DFT results

| crystal | theory | remark | activation barrier from the adsorbed reactant [eV] |
|---|---|---|---|
| reaction Ti(Cp)* → Ti* + (Cp)* on Si-terminated C54-TiSi2(111) | rev-vdW-DF2 | this method missed its lab check | 2.32 |